Mg2PtSi in P63/mmc, holes in the valence band by r2SCAN + SOC (remark: The undoped crystal's own electrons and holes change the coefficient by 10 μV/K or more up to 10²¹ per cm³ at 300 K, up to 10²¹ at 600 K and up to 10²¹ at 900 K, and the second set's often at heavier doping and lower temperature too. Those values hang on the overlap, and on giving electrons and holes the same relaxation time. HSE06 gives these bands no gap) -> Seebeck coefficient α for a doping density of 1e+18/cm³ at 300 K 1 μV/K, Seebeck coefficient α for a doping density of 1e+19/cm³ at 300 K 1 μV/K, Seebeck coefficient α for a doping density of 1e+20/cm³ at 300 K 1 μV/K, Seebeck coefficient α for a doping density of 1e+21/cm³ at 300 K 2 μV/K
AlNaSi in P4/nmm, CB electrons by r2SCAN + SOC (remark: The undoped crystal's own electrons and holes change the coefficient by 10 μV/K or more up to 10²⁰ per cm³ at 300 K, up to 10²⁰ at 600 K and up to 10²⁰ at 900 K, and the second set's often at heavier doping and lower temperature too. Those values, of which some even have their sign reversed, hang on the overlap, and on giving electrons and holes the same relaxation time. r2SCAN can close a real gap. HSE06 gives these bands no gap) -> Seebeck coefficient α for a doping density of 1e+18/cm³ at 300 K 42 μV/K, Seebeck coefficient α for a doping density of 1e+19/cm³ at 300 K 41 μV/K, Seebeck coefficient α for a doping density of 1e+20/cm³ at 300 K 36 μV/K, Seebeck coefficient α for a doping density of 1e+21/cm³ at 300 K -21 μV/K
HT-clinoenstatite MgO3Si, CB electrons by HSE06 + SOC -> Seebeck coefficient α for a doping density of 1e+18/cm³ at 300 K -387 μV/K, Seebeck coefficient α for a doping density of 1e+19/cm³ at 300 K -198 μV/K, Seebeck coefficient α for a doping density of 1e+20/cm³ at 300 K -61 μV/K
RhSb3 in Im-3, CB electrons by r2SCAN + SOC (remark: The undoped crystal's own electrons and holes change the coefficient by 10 μV/K or more up to 10¹⁹ per cm³ at 300 K, up to 10²⁰ at 600 K and up to 10²⁰ at 900 K, and the second set's often at heavier doping and lower temperature too. Those values, of which some even have their sign reversed, hang on the gap, and on giving electrons and holes the same relaxation time. HSE06 gives these bands a gap of 0.09 eV) -> Seebeck coefficient α for a doping density of 1e+18/cm³ at 300 K -48 μV/K, Seebeck coefficient α for a doping density of 1e+19/cm³ at 300 K -237 μV/K, Seebeck coefficient α for a doping density of 1e+20/cm³ at 300 K -174 μV/K, Seebeck coefficient α for a doping density of 1e+21/cm³ at 300 K -57 μV/K
half-Heusler AuErSn, holes in the valence band by HSE06 hybrid DFT -> Seebeck coefficient α for a doping density of 1e+18/cm³ at 300 K 248 μV/K, Seebeck coefficient α for a doping density of 1e+19/cm³ at 300 K 290 μV/K, Seebeck coefficient α for a doping density of 1e+20/cm³ at 300 K 117 μV/K, Seebeck coefficient α for a doping density of 1e+21/cm³ at 300 K 28 μV/K
BaCaSi in P4/nmm, electrons by r2SCAN + SOC (remark: The undoped crystal's own electrons and holes change the coefficient by 10 μV/K or more up to 10¹⁸ per cm³ at 300 K, up to 10¹⁹ at 600 K and up to 10¹⁹ at 900 K, and the second set's often at heavier doping and lower temperature too. Those values hang on the gap, and on giving electrons and holes the same relaxation time. r2SCAN usually makes a gap too narrow. HSE06 gives these bands a gap of 0.44 eV) -> Seebeck coefficient α for a doping density of 1e+18/cm³ at 300 K -294 μV/K, Seebeck coefficient α for a doping density of 1e+19/cm³ at 300 K -136 μV/K, Seebeck coefficient α for a doping density of 1e+20/cm³ at 300 K -48 μV/K
AsLi2NaO4 in Pmn21, holes in the valence band by r2SCAN + SOC (remark: The holes are so heavy that they may hop rather than move in bands, which the calculation assumes) -> Seebeck coefficient α for a doping density of 1e+18/cm³ at 300 K 732 μV/K, Seebeck coefficient α for a doping density of 1e+19/cm³ at 300 K 534 μV/K, Seebeck coefficient α for a doping density of 1e+20/cm³ at 300 K 341 μV/K, Seebeck coefficient α for a doping density of 1e+21/cm³ at 300 K 174 μV/K
OPYZn in R-3m, CB electrons by HSE06 + SOC -> Seebeck coefficient α for a doping density of 1e+18/cm³ at 300 K -562 μV/K, Seebeck coefficient α for a doping density of 1e+19/cm³ at 300 K -371 μV/K, Seebeck coefficient α for a doping density of 1e+20/cm³ at 300 K -207 μV/K, Seebeck coefficient α for a doping density of 1e+21/cm³ at 300 K -69 μV/K
cubic inverse perovskite Ca3GeO, CB electrons by HSE06 + SOC -> Seebeck coefficient α for a doping density of 1e+18/cm³ at 300 K -340 μV/K, Seebeck coefficient α for a doping density of 1e+19/cm³ at 300 K -160 μV/K, Seebeck coefficient α for a doping density of 1e+20/cm³ at 300 K -54 μV/K
Ag2O3Ti in C2/c, holes in the valence band by r2SCAN + SOC (remark: The holes are so heavy that they may hop rather than move in bands, which the calculation assumes) -> Seebeck coefficient α for a doping density of 1e+18/cm³ at 300 K 705 μV/K, Seebeck coefficient α for a doping density of 1e+19/cm³ at 300 K 507 μV/K, Seebeck coefficient α for a doping density of 1e+20/cm³ at 300 K 312 μV/K, Seebeck coefficient α for a doping density of 1e+21/cm³ at 300 K 143 μV/K
IrSbSe4 in C2/m, holes by HSE06 + SOC -> Seebeck coefficient α for a doping density of 1e+18/cm³ at 300 K 479 μV/K, Seebeck coefficient α for a doping density of 1e+19/cm³ at 300 K 284 μV/K, Seebeck coefficient α for a doping density of 1e+20/cm³ at 300 K 111 μV/K, Seebeck coefficient α for a doping density of 1e+21/cm³ at 300 K 43 μV/K
CuLaOS in P4/nmm, CB electrons by r2SCAN + SOC -> Seebeck coefficient α for a doping density of 1e+18/cm³ at 300 K -478 μV/K, Seebeck coefficient α for a doping density of 1e+19/cm³ at 300 K -283 μV/K, Seebeck coefficient α for a doping density of 1e+20/cm³ at 300 K -112 μV/K, Seebeck coefficient α for a doping density of 1e+21/cm³ at 300 K -21 μV/K
AgCu2Se4V in P-42m, holes in the valence band by HSE06 + SOC -> Seebeck coefficient α for a doping density of 1e+18/cm³ at 300 K 523 μV/K, Seebeck coefficient α for a doping density of 1e+19/cm³ at 300 K 331 μV/K, Seebeck coefficient α for a doping density of 1e+20/cm³ at 300 K 170 μV/K, Seebeck coefficient α for a doping density of 1e+21/cm³ at 300 K 50 μV/K
Co4CuGaS8 in F-43m, holes in the valence band by HSE06 + SOC -> Seebeck coefficient α for a doping density of 1e+18/cm³ at 300 K 618 μV/K, Seebeck coefficient α for a doping density of 1e+19/cm³ at 300 K 421 μV/K, Seebeck coefficient α for a doping density of 1e+20/cm³ at 300 K 231 μV/K, Seebeck coefficient α for a doping density of 1e+21/cm³ at 300 K 89 μV/K
hexagonal CuSe, CB electrons by r2SCAN + SOC (remark: The undoped crystal's own electrons and holes change the coefficient by 10 μV/K or more up to 10²¹ per cm³ at 300 K, up to 10²¹ at 600 K and up to 10²¹ at 900 K, and the second set's often at heavier doping and lower temperature too. Those values, of which some even have their sign reversed, hang on the overlap, and on giving electrons and holes the same relaxation time. r2SCAN can close a real gap) -> Seebeck coefficient α for a doping density of 1e+18/cm³ at 300 K 8 μV/K, Seebeck coefficient α for a doping density of 1e+19/cm³ at 300 K 8 μV/K, Seebeck coefficient α for a doping density of 1e+20/cm³ at 300 K 8 μV/K, Seebeck coefficient α for a doping density of 1e+21/cm³ at 300 K 9 μV/K
F2La2OSe in R-3m, CB electrons by r2SCAN + SOC -> Seebeck coefficient α for a doping density of 1e+18/cm³ at 300 K -600 μV/K, Seebeck coefficient α for a doping density of 1e+19/cm³ at 300 K -402 μV/K, Seebeck coefficient α for a doping density of 1e+20/cm³ at 300 K -205 μV/K, Seebeck coefficient α for a doping density of 1e+21/cm³ at 300 K -55 μV/K
CdHgTe2 in Cm, CB electrons by r2SCAN + SOC (remark: The undoped crystal's own electrons and holes change the coefficient by 10 μV/K or more up to 10¹⁸ per cm³ at 600 K and up to 10¹⁸ at 900 K, and the second set's often at heavier doping and lower temperature too. Those values hang on the gap, and on giving electrons and holes the same relaxation time. r2SCAN usually makes a gap too narrow. HSE06 gives these bands a gap of 0.45 eV) -> Seebeck coefficient α for a doping density of 1e+18/cm³ at 300 K -91 μV/K, Seebeck coefficient α for a doping density of 1e+19/cm³ at 300 K -39 μV/K
Au2P3 in C2/m, CB electrons by r2SCAN + SOC (remark: The undoped crystal's own electrons and holes change the coefficient by 10 μV/K or more up to 10¹⁹ per cm³ at 300 K, up to 10²⁰ at 600 K and up to 10²⁰ at 900 K, and the second set's often at heavier doping and lower temperature too. Those values, of which some even have their sign reversed, hang on the overlap, and on giving electrons and holes the same relaxation time. r2SCAN can close a real gap. HSE06 gives these bands no gap) -> Seebeck coefficient α for a doping density of 1e+18/cm³ at 300 K 8 μV/K, Seebeck coefficient α for a doping density of 1e+19/cm³ at 300 K 5 μV/K, Seebeck coefficient α for a doping density of 1e+20/cm³ at 300 K -23 μV/K, Seebeck coefficient α for a doping density of 1e+21/cm³ at 300 K -25 μV/K
LiTaO3 in P213, holes by HSE06 + SOC -> Seebeck coefficient α for a doping density of 1e+18/cm³ at 300 K 797 μV/K, Seebeck coefficient α for a doping density of 1e+19/cm³ at 300 K 599 μV/K, Seebeck coefficient α for a doping density of 1e+20/cm³ at 300 K 401 μV/K, Seebeck coefficient α for a doping density of 1e+21/cm³ at 300 K 209 μV/K
CrMgN4Sr2 in Pmmn, CB electrons by HSE06 + SOC -> Seebeck coefficient α for a doping density of 1e+18/cm³ at 300 K -568 μV/K, Seebeck coefficient α for a doping density of 1e+19/cm³ at 300 K -370 μV/K, Seebeck coefficient α for a doping density of 1e+20/cm³ at 300 K -180 μV/K, Seebeck coefficient α for a doping density of 1e+21/cm³ at 300 K -42 μV/K
Au2K2P2Se6 in C2/m, CB electrons by r2SCAN + SOC -> Seebeck coefficient α for a doping density of 1e+18/cm³ at 300 K -434 μV/K, Seebeck coefficient α for a doping density of 1e+19/cm³ at 300 K -242 μV/K, Seebeck coefficient α for a doping density of 1e+20/cm³ at 300 K -92 μV/K, Seebeck coefficient α for a doping density of 1e+21/cm³ at 300 K -28 μV/K
AlF7Na2Zn weberite, CB electrons by HSE06 + SOC -> Seebeck coefficient α for a doping density of 1e+18/cm³ at 300 K -416 μV/K, Seebeck coefficient α for a doping density of 1e+19/cm³ at 300 K -224 μV/K, Seebeck coefficient α for a doping density of 1e+20/cm³ at 300 K -74 μV/K
CaHf4O12Sr3 in Pm, holes in the valence band by HSE06 + SOC -> Seebeck coefficient α for a doping density of 1e+18/cm³ at 300 K 712 μV/K, Seebeck coefficient α for a doping density of 1e+19/cm³ at 300 K 514 μV/K, Seebeck coefficient α for a doping density of 1e+20/cm³ at 300 K 326 μV/K, Seebeck coefficient α for a doping density of 1e+21/cm³ at 300 K 167 μV/K
Br3InK in P-3, holes in the valence band by HSE06 + SOC -> Seebeck coefficient α for a doping density of 1e+18/cm³ at 300 K 614 μV/K, Seebeck coefficient α for a doping density of 1e+19/cm³ at 300 K 416 μV/K, Seebeck coefficient α for a doping density of 1e+20/cm³ at 300 K 222 μV/K, Seebeck coefficient α for a doping density of 1e+21/cm³ at 300 K 59 μV/K
AsSb2Se2 in C2/m, CB electrons by r2SCAN + SOC (remark: The undoped crystal's own electrons and holes change the coefficient by 10 μV/K or more up to 10¹⁸ per cm³ at 300 K, up to 10¹⁹ at 600 K and up to 10²⁰ at 900 K, and the second set's often at heavier doping and lower temperature too. Those values hang on the gap, and on giving electrons and holes the same relaxation time. r2SCAN usually makes a gap too narrow. HSE06 gives these bands a gap of 0.29 eV) -> Seebeck coefficient α for a doping density of 1e+18/cm³ at 300 K -233 μV/K, Seebeck coefficient α for a doping density of 1e+19/cm³ at 300 K -180 μV/K, Seebeck coefficient α for a doping density of 1e+20/cm³ at 300 K -60 μV/K
rocksalt SbSc in Fm-3m, CB electrons by HSE06 + SOC -> Seebeck coefficient α for a doping density of 1e+18/cm³ at 300 K -6 μV/K, Seebeck coefficient α for a doping density of 1e+19/cm³ at 300 K -6 μV/K, Seebeck coefficient α for a doping density of 1e+20/cm³ at 300 K -6 μV/K, Seebeck coefficient α for a doping density of 1e+21/cm³ at 300 K -7 μV/K
Ba2Ca(PO4)2 in C2/m, holes by HSE06 + SOC (remark: The holes are so heavy that they may hop rather than move in bands, which the calculation assumes) -> Seebeck coefficient α for a doping density of 1e+18/cm³ at 300 K 739 μV/K, Seebeck coefficient α for a doping density of 1e+19/cm³ at 300 K 541 μV/K, Seebeck coefficient α for a doping density of 1e+20/cm³ at 300 K 344 μV/K, Seebeck coefficient α for a doping density of 1e+21/cm³ at 300 K 160 μV/K
montebrasite (AlHLiO5P), CB electrons by r2SCAN + SOC -> Seebeck coefficient α for a doping density of 1e+18/cm³ at 300 K -408 μV/K, Seebeck coefficient α for a doping density of 1e+19/cm³ at 300 K -217 μV/K, Seebeck coefficient α for a doping density of 1e+20/cm³ at 300 K -70 μV/K
AsIn3Te4Zn in P1, holes in the valence band by HSE06 + SOC -> Seebeck coefficient α for a doping density of 1e+18/cm³ at 300 K 442 μV/K, Seebeck coefficient α for a doping density of 1e+19/cm³ at 300 K 255 μV/K, Seebeck coefficient α for a doping density of 1e+20/cm³ at 300 K 101 μV/K, Seebeck coefficient α for a doping density of 1e+21/cm³ at 300 K 28 μV/K
O3W in Pbcn, holes in the valence band by r2SCAN + SOC -> Seebeck coefficient α for a doping density of 1e+18/cm³ at 300 K 758 μV/K, Seebeck coefficient α for a doping density of 1e+19/cm³ at 300 K 560 μV/K, Seebeck coefficient α for a doping density of 1e+20/cm³ at 300 K 362 μV/K, Seebeck coefficient α for a doping density of 1e+21/cm³ at 300 K 173 μV/K
As in Cmce, holes in the valence band by r2SCAN + SOC (remark: The undoped crystal's own electrons and holes change the coefficient by 10 μV/K or more up to 10¹⁹ per cm³ at 300 K, up to 10¹⁹ at 600 K and up to 10²⁰ at 900 K, and the second set's often at heavier doping and lower temperature too. Those values, of which some even have their sign reversed, hang on the gap, and on giving electrons and holes the same relaxation time. r2SCAN usually makes a gap too narrow. HSE06 gives these bands a gap of 0.28 eV) -> Seebeck coefficient α for a doping density of 1e+18/cm³ at 300 K 8 μV/K, Seebeck coefficient α for a doping density of 1e+19/cm³ at 300 K 144 μV/K, Seebeck coefficient α for a doping density of 1e+20/cm³ at 300 K 59 μV/K
O5SrTi2 in Cmcm, holes in the valence band by HSE06 + SOC -> Seebeck coefficient α for a doping density of 1e+18/cm³ at 300 K 632 μV/K, Seebeck coefficient α for a doping density of 1e+19/cm³ at 300 K 433 μV/K, Seebeck coefficient α for a doping density of 1e+20/cm³ at 300 K 236 μV/K, Seebeck coefficient α for a doping density of 1e+21/cm³ at 300 K 63 μV/K